Simulation summary

Crystal  Space group  Case  Functional  Strong-absorption edge at α = 10 × 10⁴ cm⁻¹ [eV]  Reflectance (589 nm) [%]  Refractive index at 589 nm  Extinction coefficient κ (λ = 589 nm)  Refractive index at 193 nm  Extinction coefficient κ (λ = 193 nm)
RbKNaBi  P63mc  -  r2SCAN  1.750  38.35  3.281  1.721  0.790  0.801
Na3Ag3As2  R-3m  on the lattice of Na3Ag3Sb2  Hartree-Fock  6.130  14.17  2.208  0.000  3.229  0.730